crystal; symmetry; system; functional; remark; computed direct gap E_g,dir [eV]; experiment
OZn; F4̄3m; -; GW (G₀W₀@PBE); -; 1.685; band gap = 3.27 eV (zinc blende)
Mo₃S₈W; Pmm2; using the WMo₃Se₈ cell parameters; HSE06; -; 1.636; -
GaN₃Sc₂; P3̄m1; biaxially strained by -2.25% in the (0001) plane, cell otherwise fixed; HSE06; -; 3.076; -
YAl3O6; R3; on the lattice of InAl3O6; SCAN; -; 6.210; -
LaPb2TaO6; C2/m; -1.5% biaxial strain in the (001) plane; PBEsol; -; 1.906; -
CaCl₄Mg; -; two-dimensional (2D) nanosheet; AM05; -; 5.470; -
wurtzite MgO; P6₃mc; biaxially strained by +3% in the (112̄0) plane, cell otherwise fixed; PBE0@PBE; -; 5.515; unstrained MgO (Fm-3m): band gap = 7.7 eV (direct, optical)
CdPbSeTe; P3m1; on the lattice of CdHgSeTe; PBEsol; doubtful: the gap is so narrow that the bands may be crossed or inverted; 0.961; -